Within r2SCAN+rVV10, an α-In2Se3-type monolayer of Al2Se3 (uniform polarization reversal at fixed lattice, starting with the fourfold metal below and sixfold above, s is the path length over all atoms) (remark: not checked against measurements) is found to have a middle-anion height above the mean metal plane at s = 2.14 Å of 0.05 Å and a middle-anion height above the mean metal plane at s = 2.36 Å of 0.00 Å.